[HSE06 + one-dimensional multiphonon theory] 4H-SiC, interstitial Co, net spin 2 μB at charge +1 and 1 μB at charge 0, in a metastable form at charge 0 (remark: one charge is never the lowest (negative U); a lower electronic state was found; the carrier changes its orbital on the way; one vibration describes it poorly; such values missed their lab check badly, and real capture can be far faster): direct multiphonon capture cross-section at 300 K (hole capture at charge 0) = 8e-24 cm², direct multiphonon capture cross-section at 150 K (hole capture at charge 0) = 2.7e-24 cm², direct multiphonon capture cross-section at 450 K (hole capture at charge 0) = 2.6e-23 cm², direct multiphonon capture coefficient at 300 K (hole capture at charge 0) = 7.3e-17 cm³/s, activation energy of the capture cross-section near 300 K (hole capture at charge 0) = 0.06 eV
[rev-vdW-DF2//r2SCAN+rVV10] methylated amorphous SiO2 with 2.8 Si-CH3/nm² and 1.4 OH/nm² (model of SiOCH), reaction OH* + BuPO3H2 → O2P(OH)Bu* + H2O (BuPO3H2 = butylphosphonic acid), 1.45 nm² cell (remark: not checked against measurements; one patch of a glass that a learned potential made; the slab may have a lower form): reaction energy (from the separated reactants to the adsorbed products) = -0.74 eV, reaction energy (from the separated reactants to the separated products) = -0.29 eV, reaction energy (from the separated reactants to the separated products, with the surface annealed) = -0.40 eV, desorption energy of the gaseous product = 0.46 eV
[LAK on r2SCAN geometries] amorphous InGaZnO_x (In/Ga/Zn molar ratio 1/1/2), Zn atom (bonded to 4 O; 3.92 Å from the defect) at an O vacancy (charge +2; the missing O was bonded to 2 In and 2 Zn; nearest metals In at 2.0 Å, Zn at 2.4 Å, In at 2.5 Å, Zn at 3.2 Å and Zn at 3.3 Å) (remark: such values missed their lab check; a learned potential made the glass; includes a lasting rearrangement of the glass): quadrupole coupling C_Q of ⁶⁷Zn = -32.4 MHz
[LC-ωPBE-D3(BJ)/SMD//B3LYP-D4] the aqueous reaction CH3COOH + Si(OH)3(OSi(OH)3) → Si(OH)3(OC(O)(CH3)) + Si(OH)4, undissociated molecules at 1 mol/L in pure water, no explicit solvent (remark: checked against only a few measurements): Gibbs energy of reaction at 25 °C = 25.9 kJ/mol